DFT results

Compound	Symmetry	Functional	Mean nearest-neighbour (NN) distance of scandium for a coordination number of 6 [Å]
YScGeSiO7	P1	GGA-PBE	2.139